When PH3 adsorbed on hydroxylated tetragonal SrTiO3(001), SrO-ended, with 3.3 OH that bridge two Sr and 3.3 lattice OH per nm² (coverage 0.83 per nm², intact) is calculated with rev-vdW-DF2//r2SCAN+rVV10 (remark: not checked against measurements; the real surface's reconstruction is left out; the surface is metastable, as it has a lower form), the electronic adsorption energy ΔE_ads, exothermic negative is -0.35 eV.
When a Ti atom (in C9H21O3Ti; bonded to 3 O, and to Si of the surface) of the adsorbed product of the step Si-H* + Ti(OiPr)4 → Si-Ti(OiPr)3* + iPrOH on Si0.5Ge0.5(100)-(2×1), with one H on each dimer atom (coverage 0.82 per nm²) is calculated with r2SCAN on r2SCAN+rVV10 geometries (remark: one random arrangement of the alloy; the product may have lower forms; less sure, as electrons probably drifted into a level that the hole pulls down), the Ti Bader charge (core-hole state, incl. hole charge) is 1.69 e and the adsorbate Bader electron gain in the core-hole state (overstates charge transfer) is 0.65.
We ran detailed balance with unit sticking on optB88-vdW//rev-vdW-DF2 on cyclo[CH2CH2CH2CH2CH2CH2CH2CH2] adsorbed on Rh(100) (remark: the same calculation in rev-vdW-DF2 missed its lab check on binding energies) and found that its log10 of the thermal desorption rate constant k_des in s⁻¹ at 200 °C is 5.8, its log10 of the thermal desorption rate constant k_des in s⁻¹ at 300 °C is 7.6 and its log10 of the thermal desorption rate constant k_des in s⁻¹ at 400 °C is 8.9.
When SiGe (F-43m) with S on 1.56% of the Si sites (3.7×10²⁰ cm⁻³) (ordered alloy, periodic array of neutral dopants, at the undoped r2SCAN lattice, site symmetry -43m, no spin-orbit coupling) is calculated with LAK on r2SCAN geometries (remark: not checked against measurements; another form is close in energy, and other methods may prefer it; its carriers are neither clearly free nor bound), the position of the L conduction-band minimum relative to E_c before doping is 0.451 eV.
When a Tc_Sn center in rutile SnO₂ (charge 0, spin 3/2, about D2h symmetry) is calculated with r2SCAN on HSE06 geometries, the total net spin on oxygen atoms is 0.56 electrons, the total net spin on tin atoms is 0.06 electrons and the total net spin on technetium atoms is 2.38 electrons.
We ran LAK on r2SCAN geometries on an O atom (bonded to 1 In and 3 Zn; to 1 In and 4 Zn without the defect; 2.74 Å from the defect) at an O vacancy with one H 2.8 Å away (charge -1; as H on metal; the missing O was bonded to 2 In, 1 Ga and 1 Zn; the metals nearest to the vacant site are In at 1.5 Å, In at 2.1 Å, Zn at 2.2 Å, Ga at 2.2 Å and Ga at 3.4 Å) in amorphous indium gallium zinc oxide with an atomic ratio of In:Ga:Zn = 3:1:2 (remark: such values missed their lab check; a learned potential made the glass; metals trap two of the electrons, and in HSE06 such forms are almost never as stable as charge +1) and found that its electric quadrupole coupling constant C_Q of the O-17 nucleus is -1.85 MHz.
When the (Zr_Al + Zr_Al) complex in α-Al₂O₃ (R3̄c) (charge +1, spin 1/2, about D3 symmetry, nucleus: O with 4 Al at 1.84 to 1.97 Å, 4.32 Å from the atom with the most spin, mean of 6 alike) is calculated with HSE06, the ¹⁷O isotropic hyperfine coupling constant is -0.93 MHz, the anisotropic ¹⁷O hyperfine coupling constant b (A∥ = a + 2b) is -0.17 MHz, the ¹⁷O C_Q is 2.19 MHz, the electric field gradient asymmetry parameter is 0.24 and the integrated spin magnetization in the atom's Voronoi volume is 0.001 electrons.
We ran ωB97M-V/SMD//B3LYP-D4 on aqueous scission of the Si-Si bond in SiH(OH)-Si by water, assisted by H₃PO₄, on the edge of a 10-atom silicon cage terminated with H, a cluster model of Si (100) (3 extra explicit H2O, [etchant] = 1 M, associative pathway) (remark: this method missed its lab check) and found that its largest free energy barrier at 25 °C measured from the reactants or any preceding minimum is 93.6 kJ mol⁻¹, its per-bond log10 TST rate (rate in s⁻¹) for 1 M etchant at T = 25 °C is -3.6 and its log10 k_Eyring (second order, per bond, k in L mol⁻¹ s⁻¹, dilute limit, 25 °C) is -3.6.
We ran rev-vdW-DF2 on the surface reaction CH₂CO* → CH₂* + CO* on the (011) face of MnP-type RhSi (lattice axes ordered b < a < c) with Si termination and 15.2 preadsorbed Si per nm² (cell cross-section 1.58 nm^2) (remark: this method missed its lab check on clean surfaces' barriers; an adsorbed state may be short-lived; the surface itself rearranges) and found that its activation barrier for the back reaction starting from separately adsorbed products is 1.68 eV.
We ran LC-ωPBE-D3(BJ)/SMD//B3LYP-D4 on the rupture of the Si–N bond of Si(NHSiH₃)₃-NH₂ (a molecular model of silicon nitride) by a water molecule aided by the H₂PO₄⁻ anion under aqueous conditions (3 extra explicit H2O, [etchant] = 1 M, associative pathway) (remark: this method missed its lab check; the change with temperature is unreliable; another of the molecules may react from a side branch more easily; ωB97M-V's Si-N barriers are far below those from measured etch rates) and found that its per-bond log10 TST rate (rate in s⁻¹) for 1 M etchant at T = 80 °C is 5.2.
We ran r2SCAN molecular dynamics on one impact of a neutral 25 eV Ne atom on monolayer hexagonal BN (h-BN), freestanding (vertical incidence, aimed 0.1 Å from the highest B, line passing 0.10 Å from an B and 1.38 Å from an N, both at z = 0 (the top), slab 0 K, depth below the host's top atom, negative above) (remark: one trajectory, not a mean) and found that its E_kin,slab(t = 0.8 fs) is 0.00 eV, its E_kin,slab(t = 5 fs) is 0.00 eV, its E_kin,slab(t = 9.3 fs) is 0.01 eV, its E_kin,slab(t = 14.5 fs) is 1.29 eV, its E_kin,slab(t = 16.4 fs) is 5.09 eV and its E_kin,slab(t = 34.2 fs) is 11.78 eV.
When Be substituting for Al at an a-type threading edge dislocation (TED) in AlN (P6₃mc) (Burgers vector 1/3⟨11-20⟩, line along [0001], glide plane (1-100), core structure: 4 ring, one defect per 10.0 Å of line) is calculated with HSE06 on r2SCAN geometries (remark: the same calculation in r2SCAN missed its lab check in Si; the clean core has a lower form, which was corrected for), the binding energy to the dislocation in charge state -1 (positive = attractive) is 1.78 eV and the binding energy to the dislocation in charge state 0 (positive = attractive) is 2.32 eV.
We ran r2SCAN+rVV10 on a rutile cell of 8 TiO₂ formula units with 1 Ti replaced with Mg and 1 O atom removed (lowest-energy configuration found, (101) film coherently strained to IrO₂, space group P1, ideal rutile axes) (remark: not checked against measurements; for one orientation of the dopants; the film keeps a shear from its dopants' order; undoped rutile TiO2 comes out much too soft; includes local shifts around the defects) and found that its point-charge polarization with formal ionic charges is 14.5 μC/cm2.
We ran r2SCAN on HSE06 geometries on the (F_O + Hf_Ge) complex in alpha-quartz GeO₂ (P3₁21) (charge 0, spin 1/2, about C1 symmetry, nucleus: F with 1 Hf at 1.97 Å, part of the defect, 2.41 Å from the atom with the most spin) (remark: this charge is never the stable one) and found that its integrated spin magnetization in the atom's Voronoi volume is 0.109 electrons.
We ran HSE06 on r2SCAN+rVV10 geometries on Ge-doped m-Hf₀.₇₅Zr₀.₂₅O₂ (P21/c), 3.12 cat% Ge (relaxed lattice parameters and positions (zero stress), one Hf₂₃Zr₈GeO₆₄ SQS, no configurational averaging) (remark: not checked against measurements) and found that its theoretical E_gap (counting any defect levels) is 5.33 eV.
When polar orthorhombic HfO₂ whose cation sites are 12.5% Gd and 6.25% Si, with 3.12% of the O sites vacant to compensate (no applied stress, one quasirandom Hf₂₆Gd₄Si₂O₆₂ supercell, single-domain homogeneous reversal, Pbcm-mediated, O crossing from one side of the cation planes to the other) is calculated with r2SCAN (remark: not checked against measurements; the polar phase is strongly distorted), the ferroelectric switching barrier is 207.8 meV per formula unit, the energy of the polarization-reversed state with respect to the starting state, for a fixed dopant arrangement is 33.8 meV per formula unit and the spontaneous polarisation along c, taken as half the switched charge is 78.1 μC/cm2.
When an O atom (bonded to 3 Ga; 3.23 Å from the defect) at an O vacancy holding one H (charge -1; as H on metal; the missing O was bonded to 2 Ga and 2 Zn; nearest metals Zn at 1.6 Å, Ga at 1.8 Å, Ga at 2.1 Å, Zn at 2.2 Å and Ga at 3.2 Å) in amorphous gallium zinc oxide with an atomic Ga:Zn ratio of 5:1 is calculated with LAK on r2SCAN geometries (remark: such values missed their lab check; a learned potential made the glass; metals trap two of the electrons; the sign means little, as η is near 1), the electric quadrupole coupling constant C_Q of the O-17 nucleus is -3.55 MHz.
When an O atom (bonded to 2 Ga and 1 Zn at 1.84 to 1.95 Å) in amorphous gallium zinc oxide with an atomic Ga:Zn ratio of 1:2 (undefected host, quenched structure no. 7) is calculated with r2SCAN with semicore states (remark: such values missed their lab check; a learned potential made the glass), the electric quadrupole coupling constant C_Q of the O-17 nucleus is 4.53 MHz.
We ran PBEsol ΔSCF on r2SCAN+rVV10 geometries on a C atom (bonded to 3 H and Si; one of 2 alike) of intact adsorbed SiMe2(NMe2)2 on Pd(111) (clean surface) (adsorbed at a surface density of 0.95 × 10¹⁴ per cm²) (remark: not checked against measurements) and found that its work-function-corrected C 1s BE shift (adsorbate-free surface Φ added) relative to C bonded to 3 H and Si in gas-phase Me2Si(NMe2)2 is -0.08 eV.
We ran HSE06 on substitutional Zn on an Hf site near the amorphous HfO₂/amorphous InGaZn₄O₇ interface (2.5 Å from interface 1 in a-HfO₂, coordinated by 7 O) (remark: one site in one model; involves a charge at which the stack's own anions bond to each other; not converged with the cell's size; this method missed its lab check) and found that its effective U for charge state +1 is -1.05 eV.
When Si replacing Al at the θ-CuAl₂(001)/WC-type TaN(0001) coincidence interface (Al-terminated CuAl₂, N-terminated TaN) (substituting at the Al site of greatest compression, areal density one solute per 1.08 nm², 3:15 cell matching, rotation angle 15°, TaN in-plane strains of 0.1% and -3.7%) is calculated with r2SCAN (remark: not checked against measurements; an idealized interface, with no sites tried inside the TaN), the E_seg relative to a substitutional site in bulk CuAl₂ (negative if bound) is 0.98 eV.
We ran r2SCAN with semicore states on an O atom (bonded to 1 In, 1 Ga and 1 Zn at 1.83 to 2.05 Å) in amorphous indium gallium zinc oxide with an atomic ratio of In:Ga:Zn = 1:4:1 (undefected host, quenched structure no. 5) (remark: such values missed their lab check; a learned potential made the glass) and found that its electric quadrupole coupling constant C_Q of the O-17 nucleus is 3.91 MHz.
When the reaction SiH3* + H* → SiH4(g) (recombinative desorption) at two neighbouring top atoms (N-SiH3 and N-H) on otherwise H-covered InN(000-1) (H on three top atoms in four, 1.30 nm² cell) is calculated with rev-vdW-DF2//r2SCAN+rVV10 (remark: not checked against measurements), the ΔE to the non-interacting products (reaction energy) is 5.16 eV.
We ran RPBE//rev-vdW-DF2 on CCHCHCO adsorbed on Pt(111) (remark: the same calculation in rev-vdW-DF2 missed its lab check) and found that its formation energy relative to CH₄(g), H₂O(g) and H₂(g) is 6.07 eV.
When a Cl atom (bonded to Si; Cl-Si 2.23 Å) of intact adsorbed Si2Cl6 on Ge(100)-p(2×2) (clean, buckled dimers) (adsorbed at a surface density of 0.78 × 10¹⁴ per cm²) is calculated with HSE06 ΔSCF on r2SCAN+rVV10 geometries (remark: its lab check passed, but had no case like this; at best metastable, as a reacted form is lower), the BE(Cl 2p3/2) relative to E_vac of the surface prior to adsorption (single-line experimental calibration) is 202.80 eV.
When In dissolved in Mo₃Si (Pm3̄n) (chemical potentials bounded by the elemental phases or spontaneous vacancy formation, competing compounds not considered) is calculated with r2SCAN (remark: not checked against measurements), the Q_int (equilibrium, Mo-rich, from the most stable site) is 10.03 eV and the Q_int (equilibrium, Si-rich, from the most stable site) is 8.71 eV.
We ran CCSD(T) with measured sublimation enthalpies on the reaction 1/2 [Cu(Me-amd)]2(g) → Cu(s) + 1/2 HMe-amd(g) + 1/2 CH3CHNCH3(g) + 1/2 HCN(g) (HMe-amd: N,N'-dimethylacetamidine, Me-amd: N,N'-dimethylacetamidinate) and found that its reaction enthalpy at 298 K is 0.58 eV.
We ran PBE0-D3(BJ)/SMD//B3LYP-D4 with no outer waters on the aqueous reduction [WO₂F₃(OH)]²⁻ + H⁺ + e⁻ → [WOF₃(OH)₂]²⁻ (remark: the same calculation in ωB97M-V/SMD missed its lab check; the method's mean absolute error on like measurements is 0.38 V) and found that its standard electrode potential relative to the standard hydrogen electrode (SHE) is -0.59 V.
We ran ωB97M-V/SMD//B3LYP-D4 on the breaking of the Si-O bond of Si(NH₂)₂(OH)-OSiH₃ by HF together with HCl in water (silicon oxynitride cluster model) (1 M pre-complexed etchant, +3 explicit H2O, associative route) (remark: this method missed its lab check; in ωB97M-V/SMD it lies below a neighboring minimum, so is no barrier from that side) and found that its Gibbs free energy of the second transition state (H transfer) relative to the separated reactants at 25 °C is -47.7 kJ mol⁻¹, its free energy ΔG at 25 °C of transition state 5 (transfer of hydrogen) relative to the free reactants is -92.3 kJ mol⁻¹ and its Gibbs energy of the sixth transition state relative to the separated reactants, H transfer, 25 °C is -83.0 kJ mol⁻¹.
When a single Ru adatom at an Ta-decorated B step of Ru(0001) (triangular microfacet, Ta in every third edge site) is calculated with r2SCAN+rVV10 (remark: the program warned about an electronic state; the slab's magnetism may be an artefact; the added element's arrangement is assumed), the energy at the lower step edge relative to the terrace is -0.633 eV.
We ran HSE06 on a N_S center in 2H-MoS₂ (P6₃/mmc) (2H polytype, at the measured lattice, charge -1, C3v symmetry, local vibrational mode: the 2nd highest of 3, 2-fold degenerate) and found that its harmonic frequency ω is 557 cm⁻¹.
When an In atom (bonded to 5 O at 1.96 to 2.47 Å; 5.2 Å from the defect's centre; 0.3 Å into the amorphous SiO2 from the interface) at an O vacancy with added N (charge +5; 0.9 Å into the amorphous InGaZnO4 from the interface) in a stack of a-SiO₂/a-InGaZnO₄ stack is calculated with HSE06 ΔSCF (remark: atoms' shifts narrowly missed their lab check; one small model of the interface; includes a wider rearrangement of the stack; an unsure alignment; atoms move off their sites; includes this model's interface dipole), the In 3d chemical shift from the average binding energy in the bulk-like region of the amorphous InGaZnO₄ in the absence of the defect is 1.49 eV.